First-principles data

rev-vdW-DF2 gives Cu_S point defect in suspended monolayer 2H-WS2 (remark: a lower bound, as the guest's own compounds aren't counted; not checked against measurements) a defect formation energy in the neutral charge state, W-rich limit, bulk fcc Cu as the Cu reservoir of 2.61 eV and a defect formation energy in the neutral charge state, S-rich limit, bulk fcc Cu as the Cu reservoir of 3.86 eV.

rev-vdW-DF2 gives N-for-Se substitution in a freestanding monolayer of GaSe (remark: not checked against measurements) an uncharged-defect formation energy (μ from N2 gas and solid Se) of 2.07 eV.

rev-vdW-DF2 gives adsorbed O atom (O_ad) on free-standing monolayer 1T-SnSe2 (remark: the same atoms are lower as another defect; not checked against measurements) a ΔHf(q = 0) vs O2 gas of -0.86 eV.

HSE06 gives the V_Pt center (V = vanadium) in free-standing monolayer PtSe2 (1T polytype) (remark: a hybrid suits the metal reservoir poorly; not checked against measurements) a formation energy when neutral (from bcc V and fcc Pt) of -0.73 eV.

HSE06 gives C_Se defect in a free-standing 1T-ZrSe2 monolayer (remark: depends on the cell's size; not checked against measurements) a formation energy when neutral (from graphite and solid Se) of 4.58 eV.

rev-vdW-DF2 gives Al_S point defect in suspended monolayer 2H-MoS2 (remark: a lower bound, as the guest's own compounds aren't counted; not checked against measurements) a defect formation energy in the neutral charge state, Mo-rich limit, bulk fcc Al as the Al reservoir of 2.29 eV and a defect formation energy in the neutral charge state, S-rich limit, bulk fcc Al as the Al reservoir of 3.62 eV.

r2SCAN+rVV10 gives Cr on N's site in free-standing monolayer h-BN (remark: depends on the cell's size; not checked against measurements) a formation energy when neutral (from bcc Cr and N2 gas) of 9.72 eV.

HSE06 gives Nb on Hf's site in free-standing monolayer 1T-HfS2 (remark: a lower bound, as the guest's own compounds aren't counted; not checked against measurements) a neutral dopant formation energy in Hf-rich conditions with bcc Nb as the dopant reference of 2.37 eV and a neutral dopant formation energy in S-rich conditions with bcc Nb as the dopant reference of -2.95 eV.

r2SCAN+rVV10 gives interstitial Te inside the layer in free-standing monolayer GaTe (remark: the same atoms are lower as another defect; not checked against measurements) a neutral-state formation energy with the Te chemical potential set to elemental solid Te of 1.45 eV, an E_f (q = 0, Ga-rich) of 2.17 eV and an E_f (q = 0, Te-rich) of 1.45 eV.

HSE06 predicts that an adatom of H on free-standing monolayer 2H-WTe2 (remark: the same atoms are lower as another defect; not checked against measurements) has a ΔHf(q = 0) vs H2 gas of 1.85 eV.

rev-vdW-DF2 gives Cl on Zr's site in free-standing monolayer ZrNCl (β) (remark: the same atoms are lower as another defect; not checked against measurements) a formation energy when neutral (from Cl2 gas and hcp Zr) of 10.69 eV.

r2SCAN+rVV10 predicts that Zn_Mo point defect in suspended monolayer 2H-MoTe2 (remark: not checked against measurements) has a zero-charge defect formation energy, elemental metal reservoirs hcp Zn and bcc Mo of 3.18 eV.

r2SCAN+rVV10 gives Cu-for-Ga substitution in a freestanding monolayer of GaS (remark: not checked against measurements) a formation energy when neutral (from fcc Cu and solid Ga) of 1.89 eV.

HSE06 gives isolated chromium adatom on an unsupported 2H-MoSe2 monolayer (remark: a hybrid suits the metal reservoir poorly; not checked against measurements) a defect formation energy in the neutral charge state, with the Cr chemical potential set by bcc Cr of 2.17 eV.

HSE06 gives Ti_Se point defect in suspended monolayer 2H-WSe2 (remark: a lower bound, as the guest's own compounds aren't counted; not checked against measurements) a defect formation energy in the neutral charge state, W-rich limit, hcp Ti reference of 1.75 eV and a defect formation energy in the neutral charge state, Se-rich limit, hcp Ti reference of 2.72 eV.

HSE06 gives an adatom of Pt on free-standing monolayer phosphorene (remark: a hybrid suits the metal reservoir poorly; not checked against measurements) an E^f[D^0] with fcc Pt as the Pt reservoir of 0.54 eV.

rev-vdW-DF2 predicts that a vacancy of Mo in free-standing monolayer MoSSe (Janus 2H) (remark: not checked against measurements) has a defect formation energy in the neutral charge state, with the Mo chemical potential set by bcc Mo of 6.25 eV.

rev-vdW-DF2 gives oxygen adatom on a single layer of InSe in vacuum, with no substrate (remark: the same atoms are lower as another defect; not checked against measurements) a ΔHf(q = 0) vs O2 gas of -0.19 eV.

HSE06 gives P on S's site in free-standing monolayer SnS (puckered) (remark: a lower bound, as the guest's own compounds aren't counted; not checked against measurements) a formation energy of the neutral defect under Sn-rich conditions, with P from black P of 1.18 eV and a formation energy of the neutral defect under S-rich conditions, with P from black P of 2.00 eV.

r2SCAN+rVV10 gives Nb-for-Ti substitution in a freestanding monolayer of TiS3 (remark: a lower bound, as the guest's own compounds aren't counted; not checked against measurements) a neutral dopant formation energy in Ti-rich conditions with bcc Nb as the dopant reference of 0.73 eV and a neutral dopant formation energy in S-rich conditions with bcc Nb as the dopant reference of -3.74 eV.

rev-vdW-DF2 predicts that the Cl-on-N defect at an inner N position in a single layer of MoSi2N4 in vacuum (remark: not checked against measurements) has a formation energy when neutral (from Cl2 gas and N2 gas) of 3.40 eV.

r2SCAN+rVV10 predicts that Sb on Sn's site in free-standing monolayer SnO (remark: a lower bound, as the guest's own compounds aren't counted; not checked against measurements) has a formation energy of the neutral defect (Sn-rich, Sb from solid Sb) of 1.83 eV and a formation energy of the neutral defect (O-rich, Sb from solid Sb) of -0.80 eV.

r2SCAN+rVV10 predicts that an adatom of Sb on free-standing monolayer PdSe2 (pentagonal) (remark: not checked against measurements) has a neutral-state formation energy with the Sb chemical potential set to elemental solid Sb of 0.89 eV.